AlB2-type ScB2: calculated and measured properties

Debye temperature
- expt.: 790 K (AlB2 type, calorimetric, corrected value from low-temperature heat capacity)
- expt.: 550 K (calorimetric, low temperature, acoustic modes only convention, low-temperature heat capacity)
- expt.: 1020 K (AlB2 type)
- calculated, DFT (PBEsol): 1120 K
- calculated, PET-OMAD-S (machine-learned potential): 1058 K
- calculated, DFT-LDA: 1141 K
- calculated, r2SCAN meta-GGA: 1124 K
- calculated, rev-vdW-DF2: 1104 K

Density
- expt.: 3.67 g/cm³ (hexagonal)
- expt.: 3.665 g/cm³ (AlB2 type, calculated from lattice constants, X-ray)
- calculated, DFT (PBE): 3.67 g/cm³
- calculated, DFT (PBEsol): 3.749 g/cm³
- calculated, r2SCAN meta-GGA: 3.67 g/cm³

Band gap
- expt.: 0 eV (a metal, no gap)
- calculated, r2SCAN meta-GGA: 0.00 eV
- calculated, GW (G0W0 from PBE): 0.00 eV
- calculated, r2SCAN+D3(BJ)-ATM: 0.00 eV
- calculated, DFT (PBE): 0.00 eV
- calculated, HSE06 hybrid DFT: 0.00 eV
- calculated, DFT (PBEsol): 0.00 eV
- calculated, BLYP: 0.00 eV
- calculated, AM05: 0.00 eV
- calculated, DFT-LDA: 0.00 eV
- calculated, OFR2: 0.00 eV
- calculated, rev-vdW-DF2: 0.00 eV
- calculated, HSE03: 0.00 eV
- calculated, RPBE: 0.00 eV
- calculated, PBEsol+SOC: 0.00 eV